Calculations on the O_N defect in ordered Sc0.5Ga0.5N in P-4m2, no. 115 (6.25% O substitution) with LDA yield a calculated largest gap near E_F of 1.762 eV and a calculated ε(lowest unoccupied) − ε(highest occupied) of 0.000 eV.
With HSE06@PBE, we obtain for a neutral Al-on-In antisite in InAl3O6 in R3 (40-atom cell) a calculated largest gap near E_F of 5.686 eV and a calculated ε(lowest unoccupied) − ε(highest occupied) of 5.686 eV.